Simulation summary

PBEsol predicts that HoAl2 [Fd-3m, no. 227] (uniaxial strain ε = +2.4% along [001]) (remark: not the ground state) has a density of 6.111 g cm⁻³, a mean nearest-neighbour distance of 2.895 Å, a shortest center-to-vertex distance in the Al coordination polyhedron of 2.735 Å, a distance from aluminum to the furthest atom in its first coordination sphere of 2.773 Å and a mean strain normal to the load axis of -0.385 %. Experimentally, unstrained HoAl2 (Fd-3m) has a density of 6.095 g/cm³ (X-ray density).